Ga4In3N7 (R3m) was studied in DFT-HSE06, where its atomic volume equals 13 Å^3/atom.
Within DFT-PBEsol, NaNCO (R3m) (+1.2% (0001) biaxial strain) is found to have an electron effective mass m* of 0.65 m₀.
Within r²SCAN0, BaMgO2 (P4/nmm) is found to have a calculated lowest direct band-gap energy E_dir of 5.390 eV.
Y3Mn3Zn2N2 (R-3m) was studied in DFT-r2SCAN, where its net magnetization equals 1.1 μB per atom.